Compound, Symmetry, Case, Method, Remark, Result, measured
La2MnFeSi2, No. 115, -, DFT (PBEsol), -, magnetic moment 0.33 μB per atom, -
Ti2ZrS6, No. 164, "neutral Zr antisite on the Ti site, 36-atom cell, from the pure elements", DFT-LDA, doubtful: it includes the strain energy of another functional's geometry, formation energy -0.87 eV, -
Ge3C, No. 115, -, GFN1-xTB (tight binding), -, bulk modulus 96 GPa, -
IrSn2, No. 225, "Pt atom occupying an Ir lattice site, 25% Pt", DFT (PBE), -, lattice constant a 6.461 Å; mean distance from the doped site to its 8 nearest neighbours 2.823 Å; change in volume per atom 1.063 %, -
Al2CS, No. 160, "As atom occupying a C lattice site, under -2% of biaxial strain in the (0001) plane (on the ordered crystal's own axes), 1 in 7", PET-OMat-S (machine-learned potential), -, substitution energy 0.33 eV, -
Ruddlesden-Popper Ba2PbO4, I4/mmm, "(001) surface, 20.1 Å film", HSE06@PBE, -, electron affinity 2.84 eV, -
Si2N2O, Cmc21, "(010) surface, 8.3 Å film", DFT (PBEsol), -, electron affinity 3.13 eV, -
MgO, Fm-3m, "(110) surface, 12.0 Å film", PET-OMAD-S (machine-learned potential), -, surface energy 2.31 J/m², MgO (Fm-3m): mean surface energy = 1.2 J/m² (298 K)
(10-10)-oriented K2Pb2Si2O7 surface, No. 147, 9.9 Å film, DFT (PBE), -, surface energy 0.41 J/m², -
Cu2GaScO4, No. 164, "neutral vacancy on the O sublattice (next to 1 Cu), 32-atom cell", DFT (PBEsol), -, theoretical widest gap near the Fermi level 0.779 eV; theoretical gap between filled and empty levels 0.779 eV, -
Na6AgAuO2, No. 225, -, DFT (PBEsol), -, density 4.124 g/cm³; mean distance to the nearest neighbour 2.475 Å; lattice constant a 9.144 Å; mean distance from Au to its 12 nearest neighbours 3.233 Å; mean distance from Ag to its 12 nearest neighbours 3.233 Å, -
(010)-oriented CsBaI3 surface, No. 62, 10.5 Å film, r2SCAN meta-GGA, -, electron affinity 1.88 eV, -
MgSiO3, C2/m, "(100) surface, 5.2 Å film", DFT (PBEsol), -, electron affinity 3.42 eV, -
SnGe, No. 156, "neutral Sn antisite on the Ge site (site 1 of 3), 24-atom cell, Ge-rich", RPBE, doubtful: it includes the strain energy of another functional's geometry, formation energy 0.25 eV, -
PbCdSe2, No. 31, -, PBE+D3(BJ), doubtful, electron effective mass 0.25 electron masses, -
Cd8S4TeSe3, No. 156, -, Stillinger-Weber (force field), -, bulk modulus 56 GPa, -
C2Si, No. 156, -, non-SCC DFTB (tight binding), -, volume 9.2 Å³ per atom, -
Ga6As5Sb, No. 1, "neutral vacancy on the As sublattice (site 5 of 5), 24-atom cell, from the pure elements", DFT (PBEsol), -, formation energy 2.80 eV, -
α-Zr, P63/mmc, "neutral Zr interstitial, 36-atom cell", DFT (PBEsol), -, density of states within about 0.4 eV of the Fermi level 1.092 states/eV per atom, -
HfSbCl, No. 156, -, PBE+D3(BJ), -, lattice constant a 3.257 Å; lattice constant c 7.540 Å; density 8.046 g/cm³; mean distance to the nearest neighbour 2.732 Å; mean spacing of the layers 7.540 Å, -
(11-20)-oriented Ag3Ge surface, No. 187, 5.7 Å film, DFT-LDA, -, surface energy 1.03 J/m², -
(11-20)-oriented In2GaAlN4 surface, No. 156, 6.7 Å film, DFT-LDA, doubtful: it includes the strain energy of another functional's geometry, surface energy 1.54 J/m², -
CdInAlO4, No. 160, -, MACE-MPA-0 (machine-learned potential), -, bulk modulus 144 GPa, -
YB6, Pm-3m, "C substituting for B, 4.17% C", DFT-LDA, -, density of states within about 0.4 eV of the Fermi level 0.129 states/eV per atom, -